Calculated properties

formula, system, method, remark, result
"2×1-reconstructed Si0.5Ge0.5(100) surface, one Cl per dimer atom", "etch step (*Si)GeCl3 + HCl(g) → *SiH + GeCl4(g) (HCl breaking the last Ge-Si back bond; once the site has reacted with 2 Cl2), starting geometry around one Ge atom: Ge-Cl bonds of 2.17, 2.17 and 2.17 Å, Ge-Si bond of 2.52 Å, in a cell of 1.22 nm²", r2SCAN+rVV10, not checked against measurements; includes the strain of a crowded layer; one random arrangement of the alloy, "reactant adsorption energy before reaction (negative means binding) -0.21 eV; energy change of reaction, separated reactants to products after desorption -1.87 eV; reaction energy before product desorption, relative to the separated reactants -2.19 eV; ΔE_des of the gaseous product 0.32 eV"
initially unpassivated platinum (111) surface with chlorine adsorbed to an areal density of 7.5 atoms/nm², "reaction Cl(g) → Cl(surface), in-plane supercell area: 0.80 nm2", rev-vdW-DF2//r2SCAN+rVV10, r2SCAN+rVV10 missed its lab check; r2SCAN+rVV10's magnetism here may be an artefact, mean reaction energy between zero coverage and this coverage -2.70 eV
α-cristobalite SiO2(101) with a single-silanol density of 4.9 nm⁻², "band of the antisymmetric N-C stretch of CH3 bonded to N (mixed with the rock of CH3 bonded to N; skeletal bend at HfH bonded to five C, N and O; one mode per cell) at the reacting site after the step O-Hf(C5H5)(NMe2)2* → O-HfH(C5H5)(NMe2)* + MeN=CH2 (earlier: HfCp(NMe2)3 binds at O-H and loses NMe2 as HNMe2), slab model with a cell area of 1.6 nm²", rev-vdW-DF2, not checked against measurements; the product may have lower forms, infrared band strength per cell for out-of-plane polarisation 22 km/mol
a (100) superlattice of rutile TiO2 and SnO2, "2 and 2 cation planes in turn, stress-free, space group Pc", DD-PBE0 on r2SCAN+rVV10 geometries, not checked against measurements, calculated E_gap 3.78 eV
Mo(110) slab with a p(2×1) array of O adatoms in threefold-coordinated hollows (½ monolayer), "intact adsorbed RuO4, surface coverage 0.89 nm⁻²", r2SCAN on r2SCAN+rVV10 geometries, "partly dissociated, with a bond stretched by over 18%; at best metastable, as a reacted form is lower; a bond of the surface opens", work function Φ of the adsorbate/substrate system 5.31 eV
Hhfac adsorbed on Rh(211), Hhfac: hexafluoroacetylacetone (enol), detailed balance with unit sticking on r2SCAN+rVV10//rev-vdW-DF2, the same calculation in rev-vdW-DF2 missed its lab check on binding energies; the slab's lower magnetic state isn't used, log10 of the thermal desorption rate constant k_des in s⁻¹ at 200 °C -10.2; log10 of the thermal desorption rate constant k_des in s⁻¹ at 300 °C -5.1; log10 of the thermal desorption rate constant k_des in s⁻¹ at 400 °C -1.6
NiAl(110) (clean surface), "surface Ni atom (bonded to 6 Al and 4 Ni, and to I of the adsorbate; 0.2 Å below the adsorbate-free surface's top heavy atom; one of 3 alike) beside reacted TiI4 (split into I3Ti (on Ni) and I (on Al and Ni)), surface coverage 1.08 nm⁻²", RPBE ΔSCF on r2SCAN+rVV10 geometries, "its lab check passed, but had no case like this; other products may be lower", nickel 2p3/2 electron binding energy below the Fermi level after calibration against a single experimental peak 852.62 eV; Ni 2p3/2 chemical shift referenced to the substrate's own Ni 2p3/2 line -0.25 eV
CHCCHCHCCHC/Ru(10-11), -, rev-vdW-DF2, -, shortest C–Ru bond length between adsorbate and surface 2.07 Å; maximum C–C bond distance in the adsorbate 1.46 Å
amorphous Al2O3 with 7.2 OH groups/nm², "Ru atom (bonded to 8 C) of intact adsorbed RuCpEt(CO)2, surface coverage 0.90 nm⁻²", HSE06 ΔSCF on r2SCAN+rVV10 geometries, "its lab check passed, but had no case like this; one small patch, and a learned potential made the glass; the surface is metastable, as it has a lower form; its calibration, in a metal, may not carry over; less sure for a transition metal in a compound", Ru 3d5/2 XPS peak position on a binding-energy scale zeroed at the adsorbate-free surface's vacuum level and calibrated with one measured line 287.18 eV
bare Ir(111) slab, "C atom (in C2H5; bonded to 3 H and C; one of 2 alike) of the adsorbed product of the step ZnEt* → Zn* + Et* (earlier: ZnEt2 dissociates at its bond to Et), surface coverage 0.98 nm⁻²", RPBE ΔSCF on r2SCAN+rVV10 geometries, "its lab check passed, but had no case like this; the product may have lower forms", carbon 1s electron binding energy below the Fermi level after calibration against a single experimental peak 283.71 eV
gaseous (CF3)2C=CH2⁺, "doublet, cation of: hexafluoroisobutene", ωB97X-D3(BJ), -, lowest Hirshfeld spin population on one C atom that bears no H 0.02; highest Hirshfeld spin population on one C atom that bears no H 0.39; minimum Hirshfeld spin population on any F atom 0.00; highest fluorine atomic spin population (Hirshfeld) 0.05
a-InGaZnO4 at a low density of 4.75 g/cm³, "O atom (of a hydroxyl; neighbours In at 2.12 Å (which has 5 O), In at 2.40 Å (5 O); H at 0.979 Å; 0.98 Å from the defect) at interstitial H (charge +1; as a hydroxyl; nearest metals In at 2.6 Å, In at 2.6 Å, In at 3.0 Å, Ga at 3.0 Å and Zn at 3.3 Å)", DFT-r2SCAN, "such values missed their lab check; a learned potential made the glass; the sign means little, as η is near 1", ¹⁷O C_Q 5.70 MHz; quadrupolar asymmetry parameter ηQ 0.99
hydrogenated amorphous silicon-carbon alloy (a-SiC:H) with 42 at.% H (model composition Si40C44H60), "one Xe atom, one amorphous cell, at the diffusion path's bottleneck, nearest atom 1.45 Å from its center in the gas-free matrix, minimum penetrant–matrix distance Xe–H 2.53 Å", PBE0-D3(BJ) on r2SCAN+rVV10 geometries, not checked against measurements; the glass is a bond-switching model, "energy barrier for permeation from the gas phase to the highest saddle point on the most favourable path through the glass 1.87 eV; diffusion barrier (highest point on the lowest-barrier path through the glass, relative to the lowest-energy site) 1.91 eV"
2H-MoSe2 (P63/mmc) doped on the Mo site to Re/(Re + Mo) = 12.5% (2.0×10²¹ cm⁻³), "layered crystal in bulk form, neutral dopant superlattice, r2SCAN+rVV10 cell parameters of the undoped host, SOC excluded", LAK on r2SCAN+rVV10 geometries, not checked against measurements, Re contribution to the conduction band minimum 16 %; minority-spin CBM minus majority-spin CBM 0.101 eV
polar orthorhombic (Pca21) ZrO2 with Ce on 12.5% of the cation sites, "(001) film at +2% biaxial strain, one quasi-random Zr28Ce4O64 cell", r2SCAN+rVV10, -, "V per cation 35.83 Å^3; average polar distortion amplitude per anion, measured from the fluorite positions 0.241 Å; σ∥ (mean in-plane stress, tensile positive) 7.5 GPa"
the gas-phase dissociation Sb(OH)2 → Sb(OH) + OH, -, B2GP-PLYP-D3(BJ)//ωB97X-D3(BJ), not checked against measurements, BDE(0 K) 3.38 eV